Within harmonic transition-state theory on RPBE//rev-vdW-DF2, N(CH3)2 ligand loss, Mo((CH3)3CN)2(N(CH3)2)2* → Mo((CH3)3CN)2(N(CH3)2)* + N(CH3)2*, on the (110) surface of molybdenum carrying 4.6 preadsorbed CO per nm² (supercell area of 1.75 nm²) (remark: may be too fast, as any rise to the separated fragments isn't counted) is found to have a log10(k_f/s⁻¹) at 200 °C of 6.9, a log10(k_f/s⁻¹) at 300 °C of 7.9 and a log10(k_f/s⁻¹) at 400 °C of 8.7.